Calculated properties

a-InGaZnO₄ (low density, 5.53 g/cc), O atom (neighbours Ga at 1.82 Å (which has 4 O), Zn at 1.89 Å (4 O), Zn at 1.90 Å (5 O)), defect-free, melt-quenched sample 6 / HSE06 ΔSCF on r²SCAN geometries (remark: not checked against measurements; a learned potential made the glass) / O 1s XPS binding energy shift vs. the mean over O atoms in the defect-free film -0.33 eV